Simulation summary

Bi adatom on a free-standing h-BN monolayer with a 21.8° 5-7 grain boundary with B-B bonds / HSE06+rVV10 on r2SCAN+rVV10 geometries (remark: not checked against measurements; assumes that the spin changes freely) / penetration barrier from above, relative to the landing site 7.83 eV / penetration barrier from below, relative to the landing site 7.83 eV
Sb in place of one Rh atom 0.2 Å below the Al/Rh-terminated RhAl(110) surface, Sb relaxes off the site / BEEF-vdW on rescaled rev-vdW-DF2 geometries (remark: the same calculation in rev-vdW-DF2 missed its lab check on pure metals) / ΔE_sub (Sb from SbH3(g) − 3/2 H2(g), Rh to Rh(s)) -0.12 eV / energy of the impurity at this site relative to the same kind of site 4.3 Å deep (negative means more stable here) -3.76 eV
GaAs, gallium vacancy, spin magnetic moments of 1 and 0 μB in charge states -2 and -3, respectively / HISS (remark: such values missed their lab check) / vertical optical emission energy, conduction band to defect, charge -2 before capture 0.42 eV / vertical photoionization energy for electron emission from charge state -3 1.03 eV / photon energy of vertical emission on hole capture at charge -3, if radiative 0.69 eV / vertical photoionization energy for hole emission from charge state -2 1.29 eV
non-crystalline In–Ga–Zn oxide with [In]:[Ga]:[Zn] = 5:1:6, O atom (bonded to 1 In, 1 Ga and 1 Zn; 2.92 Å from the defect) at an O vacancy holding one H (charge +1; as H on metal; the missing O was bonded to 2 In and 2 Zn; nearest metals Zn at 2.2 Å, In at 2.2 Å, Zn at 2.6 Å, Zn at 2.6 Å and In at 2.7 Å) / LAK on r2SCAN geometries (remark: such values missed their lab check; a learned potential made the glass) / C_Q(¹⁷O) 4.81 MHz
the gas-phase dissociative ionization e⁻ + PCl2(OEt) → PCl2 + OEt⁺ (rearranged) + 2 e⁻ / CCSD(T)//ωB97X-D3(BJ) (remark: not checked against measurements) / thermodynamic threshold energy at 0 K 10.12 eV
reaction Ru(cod)* + O* → Ru(cyclo[CCH2CH2CHCHCH2CH2CH])* + OH* on Ru(0001), cod: 1,5-cyclooctadiene / r2SCAN+rVV10//rev-vdW-DF2 (remark: this method puts whole depositions too far uphill) / energy change of the surface reaction, each species adsorbed on its own 0.25 eV
gas-phase dissociative ionization e⁻ + Zr(OtBu) → Zr + OtBu⁺ (rearranged) + 2 e⁻ / CCSD(T)//ωB97X-D3(BJ) (remark: not checked against measurements; an atom's spin-orbit lowering may be too small) / thermodynamic threshold energy at 0 K 11.04 eV
monoclinic ZrO2(-111) ALD starting surface with 4.5 bridging hydroxyls (OH) per nm², reaction O-H* + Hf(NEtMe)4 → O-Hf(NEtMe)3* + HNEtMe (first ligand exchange), 1.33 nm² slab cell / rev-vdW-DF2//r2SCAN+rVV10 (remark: not checked against measurements) / ΔE_ads before reaction (negative if bound) -1.72 eV / reaction energy ΔE, separated reactants → separated products -2.03 eV / energy change from the separated reactants to the separated products, at the energetically preferred site found -2.66 eV / reaction energy excluding product desorption (separated reactants to adsorbed products) -2.40 eV / ΔE_des of the gaseous product 0.38 eV
the gas-phase reaction SiMe2(OMe)2 + H2O → SiMe2(OH)(OMe) + MeOH / ωB97M-V//PBE0-D3(BJ) (remark: not checked against measurements; the barrier from the reactants' complex may be much higher) / H_TS − ΣH(separated reactants) at 298 K, one step 102.6 kJ mol⁻¹ / Gibbs free energy of activation at 298 K and 1 bar (one step, relative to separated reactants) 152 kJ mol⁻¹ / Gibbs free energy of activation at 500 K and 1 bar (one step, relative to separated reactants) 186 kJ mol⁻¹ / Gibbs free energy of activation at 700 K and 1 bar (one step, relative to separated reactants) 218 kJ mol⁻¹
reaction Ir(EtCp)(cod)(g) + 9/4 CH3OH(g) → Ir(s) + 15/2 C2H4(g) + 9/4 CO(g), cod: 1,5-cyclooctadiene / CCSD(T) with measured sublimation enthalpies / enthalpy change of the reaction at 298 K 4.73 eV
gaseous SiMe2(vinyl)⁺, singlet, cation of: dimethyl(vinyl)silicon / ωB97X-D3(BJ) / shortest distance from the central silicon atom to a ligand carbon atom 1.800 Å / longest center-to-ligand Si–C distance 1.823 Å / smallest C–Si–C valence angle 119 degrees / max. bond angle C-Si-C 121 degrees
amorphous InGaZnO4 (cooled at 3 K/ps), In atom (with a share of the trapped electrons; neighbours O at 2.19, 2.31, 2.32 and 2.33 Å; nearest metal In at 2.95 Å; 4.58 Å from the defect) at interstitial H (charge -1; as a hydroxyl; nearest metals In at 2.5 Å, Zn at 2.6 Å, In at 2.6 Å, Ga at 2.8 Å and Zn at 2.8 Å) / r²SCAN (remark: not checked against measurements; a learned potential made the glass; it may ionize in a larger cell; metals trap two of the electrons, and in HSE06 such forms are almost never as stable as charge +1; without the cell's charged background, about 0.2 eV higher per unit of positive charge; with the core hole its sign may differ) / initial-state chemical shift of the In 1s binding energy from its mean in the defect-free film 0.48 eV / initial-state indium 1s core-electron binding energy minus that of the same atom without the defect -0.11 eV